Compound, Symmetry, System, Functional, Remark, Result, expt.
orthorhombic O2 Si1, No. 72, -, GW (G₀W₀@r2SCAN), -, computed widest gap near the Fermi level 8.764 eV; computed gap between filled and empty levels 8.764 eV, O2 Si1 (phase not stated): band gap = 9.0 eV (300 K)
AgCuAsO4, I-4, "Pb substituting for Ag, 1 in 4", HISS, doubtful: it relaxed to a cell whose proportions differ from the given one's by over 8%, computed widest gap near the Fermi level 2.650 eV; computed gap between filled and empty levels 0.017 eV; net spin moment of the cell 3 μB; largest spin moment on one atom 0.822 μB, -